Crystal & Symmetry & Theory & Result \\
\hline
Au$_{3}$Sr$_{6}$N & P2$_{1}$/c, no. 14 & DFT (r2SCAN) & Sr 4d partial density of states at the Fermi level per eV per Sr atom 0.42; Au 5d partial density of states at the Fermi level per eV per Au atom 0.020; N 2p partial density of states at the Fermi level per eV per N atom 0.17 \\
VRuRh & P3m1 & DFT (r2SCAN) & V 3d partial density of states at the Fermi level per eV per V atom 0.74; Ru 4d partial density of states at the Fermi level per eV per Ru atom 0.29; Rh 4d partial density of states at the Fermi level per eV per Rh atom 0.42 \\
Al$_{2}$CoTa$_{3}$C & Fd$\bar{3}$m, no. 227 & DFT (r2SCAN) & Ta 5d partial density of states at the Fermi level per eV per Ta atom 0.47; Co 3d partial density of states at the Fermi level per eV per Co atom 0.87; Al 3p partial density of states at the Fermi level per eV per Al atom 0.073; C 2p partial density of states at the Fermi level per eV per C atom 0.099 \\
Ta6Mo & C2/m & DFT (r2SCAN) & Ta 5d partial density of states at the Fermi level per eV per Ta atom 0.92; Mo 4d partial density of states at the Fermi level per eV per Mo atom 0.62 \\
La$_{4}$Ca$_{2}$Sb$_{3}$N$_{2}$ & I4/mmm, no. 139 & r2SCAN+rVV10 & Ca 3d partial density of states at the Fermi level per eV per Ca atom 0.048; La 5d partial density of states at the Fermi level per eV per La atom 0.55; La 4f partial density of states at the Fermi level per eV per La atom 0.049; Sb 5s partial density of states at the Fermi level per eV per Sb atom 0.003; Sb 5p partial density of states at the Fermi level per eV per Sb atom 0.12; N 2p partial density of states at the Fermi level per eV per N atom 0.029 \\
Ca2ScRh4Sb3 & P-4m2 & DFT (r2SCAN) & Ca 3d partial density of states at the Fermi level per eV per Ca atom 0.33; Sc 3d partial density of states at the Fermi level per eV per Sc atom 0.60; Rh 4d partial density of states at the Fermi level per eV per Rh atom 0.51; Sb 5s partial density of states at the Fermi level per eV per Sb atom 0.028; Sb 5p partial density of states at the Fermi level per eV per Sb atom 0.43 \\
Sn$_{2}$AuSb$_{2}$ & Pbam, no. 55 & r2SCAN+rVV10 & Au 5d partial density of states at the Fermi level per eV per Au atom 0.11; Sn 5s partial density of states at the Fermi level per eV per Sn atom 0.069; Sn 5p partial density of states at the Fermi level per eV per Sn atom 0.40; Sb 5s partial density of states at the Fermi level per eV per Sb atom 0.044; Sb 5p partial density of states at the Fermi level per eV per Sb atom 0.44 \\
Sc2MgRh4Zn & R-3m & DFT (r2SCAN) & Sc 3d partial density of states at the Fermi level per eV per Sc atom 0.31; Rh 4d partial density of states at the Fermi level per eV per Rh atom 0.39; Zn 3d partial density of states at the Fermi level per eV per Zn atom 0.010 \\
Ni$_{5}$Nb & F$\bar{4}$3m, no. 216 & DFT (r2SCAN) & Nb 4d partial density of states at the Fermi level per eV per Nb atom 0.35; Ni 3d partial density of states at the Fermi level per eV per Ni atom 0.59 \\
Ru$_{7}$Zr$_{4}$As$_{6}$ & Im$\bar{3}$m, no. 229 & DFT (r2SCAN) & Zr 4d partial density of states at the Fermi level per eV per Zr atom 0.26; Ru 4d partial density of states at the Fermi level per eV per Ru atom 0.89; As 4s partial density of states at the Fermi level per eV per As atom 0.010; As 4p partial density of states at the Fermi level per eV per As atom 0.073 \\
Ag$_{2}$PdBa & Cmcm, no. 63 & DFT (r2SCAN) & Ba 5d partial density of states at the Fermi level per eV per Ba atom 0.51; Pd 4d partial density of states at the Fermi level per eV per Pd atom 0.17; Ag 4d partial density of states at the Fermi level per eV per Ag atom 0.031 \\
AuMn$_{7}$N$_{2}$ & P4/mmm, no. 123 & DFT (r2SCAN) & Mn 3d partial density of states at the Fermi level per eV per Mn atom 0.32; Au 5d partial density of states at the Fermi level per eV per Au atom 0.052; N 2p partial density of states at the Fermi level per eV per N atom 0.053 \\
Sr2Rh3Si & R-3m & DFT (r2SCAN) & Sr 4d partial density of states at the Fermi level per eV per Sr atom 0.16; Rh 4d partial density of states at the Fermi level per eV per Rh atom 0.53; Si 3p partial density of states at the Fermi level per eV per Si atom 0.43 \\
YTiFe4 & F-43m & DFT (r2SCAN) & Y 4d partial density of states at the Fermi level per eV per Y atom 0.22; Ti 3d partial density of states at the Fermi level per eV per Ti atom 0.26; Fe 3d partial density of states at the Fermi level per eV per Fe atom 0.31 \\
Ti6Ru7Al16 & Fm-3m & DFT (r2SCAN) & Ti 3d partial density of states at the Fermi level per eV per Ti atom 1.23; Ru 4d partial density of states at the Fermi level per eV per Ru atom 0.63; Al 3p partial density of states at the Fermi level per eV per Al atom 0.23 \\
Al$_{9}$Pd$_{3}$Sr$_{2}$ & C2/c, no. 15 & DFT (r2SCAN) & Sr 4d partial density of states at the Fermi level per eV per Sr atom 0.33; Pd 4d partial density of states at the Fermi level per eV per Pd atom 0.071; Al 3p partial density of states at the Fermi level per eV per Al atom 0.14 \\
GaZn$_{2}$Mg$_{8}$ & C2/m, no. 12 & DFT (r2SCAN) & Zn 3d partial density of states at the Fermi level per eV per Zn atom 0.004; Ga 4s partial density of states at the Fermi level per eV per Ga atom 0.053; Ga 4p partial density of states at the Fermi level per eV per Ga atom 0.52 \\
InCa$_{4}$Ge$_{3}$ & Pmm2, no. 25 & DFT (r2SCAN) & Ca 3d partial density of states at the Fermi level per eV per Ca atom 0.19; In 5s partial density of states at the Fermi level per eV per In atom 0.014; In 5p partial density of states at the Fermi level per eV per In atom 0.29; Ge 4s partial density of states at the Fermi level per eV per Ge atom 0.014; Ge 4p partial density of states at the Fermi level per eV per Ge atom 0.14 \\
CaPtAuAl2 & P4/nmm & DFT (r2SCAN) & Ca 3d partial density of states at the Fermi level per eV per Ca atom 0.53; Pt 5d partial density of states at the Fermi level per eV per Pt atom 0.26; Au 5d partial density of states at the Fermi level per eV per Au atom 0.10; Al 3p partial density of states at the Fermi level per eV per Al atom 0.61 \\
NiCaSi & C2/m, no. 12 & DFT (r2SCAN) & Ca 3d partial density of states at the Fermi level per eV per Ca atom 0.44; Ni 3d partial density of states at the Fermi level per eV per Ni atom 0.48; Si 3p partial density of states at the Fermi level per eV per Si atom 0.36 \\
PtNiY$_{6}$ & Pmc2$_{1}$, no. 26 & DFT (r2SCAN) & Y 4d partial density of states at the Fermi level per eV per Y atom 0.93; Ni 3d partial density of states at the Fermi level per eV per Ni atom 0.28; Pt 5d partial density of states at the Fermi level per eV per Pt atom 0.11 \\
Co$_{5}$Zr$_{3}$B$_{2}$ & P4/mbm, no. 127 & DFT (r2SCAN) & Zr 4d partial density of states at the Fermi level per eV per Zr atom 0.50; Co 3d partial density of states at the Fermi level per eV per Co atom 0.39; B 2p partial density of states at the Fermi level per eV per B atom 0.22 \\
Sn$_{2}$CuTa & P4/nmm, no. 129 & DFT (r2SCAN) & Ta 5d partial density of states at the Fermi level per eV per Ta atom 0.84; Cu 3d partial density of states at the Fermi level per eV per Cu atom 0.052; Sn 5s partial density of states at the Fermi level per eV per Sn atom 0.020; Sn 5p partial density of states at the Fermi level per eV per Sn atom 0.084 \\
YLa$_{3}$ & C2/m, no. 12 & DFT (r2SCAN) & La 5d partial density of states at the Fermi level per eV per La atom 1.13; La 4f partial density of states at the Fermi level per eV per La atom 0.13; Y 4d partial density of states at the Fermi level per eV per Y atom 1.01 \\